First-principles data

Crystal & Symmetry & Functional & Result \\
\hline
LaOI & P4/nmm, #129 & r2SCAN+rVV10 & specific heat at constant volume at 298 K 0.241 kJ/(kg K) \\
Cs2PoI6 & Fm-3m & r2SCAN+rVV10 & energy above the convex hull 0.0 meV atom⁻¹; E$_{coh}$ 2.43 eV/atom; density ρ 5.02 g cm⁻³; formation energy per atom including spin-orbit coupling -0.963 eV/atom \\